Q: What does DFT-r2SCAN give for Sc4TiTaC5 in Cm?
A: The modulus of elasticity in shear is 124 GPa and the Young modulus is 296 GPa.

Task: estimate the DFT-r2SCAN result for CsZnPH4Br4 in P2_1/c.
Answer: modulus of elasticity in shear 5 GPa and Young modulus 14 GPa